Calculated properties

When In at the Cd position (In_Cd) in chalcopyrite CdGeP₂ (in the growth environment that most promotes this defect) is calculated with r²SCAN with HSE06 band edges, the formation energy with Fermi level in mid gap is 0.19 eV.

We ran r²SCAN with HSE06 band edges on Te at the As position (Te_As) in BiIr₂Ti₂As (space group Pm, No. 6) (1b (0.62 0.5 0.39), allowed μ_i giving the lowest defect E_form) (remark: further charges may be stable) and found that its formation energy with Fermi level in mid gap is 0.12 eV.

We ran r²SCAN with HSE06 band edges on P on Si's site in NaCa2Si3O8(OH) (space group P-1) (site 2i at 0.36 0.76 0.55, in the growth that favours it most) and found that its formation energy with Fermi level in mid gap is 1.07 eV.

When an Al-on-In antisite defect (Al_In) in ordered In₀.₈₇₅Al₀.₁₂₅As (space group F4̄3m, No. 216) (4a site (0, 0, 0), most favorable growth conditions for the defect) is calculated with r²SCAN+rVV10 with HSE06 band edges, the formation energy with Fermi level in mid gap is -0.04 eV.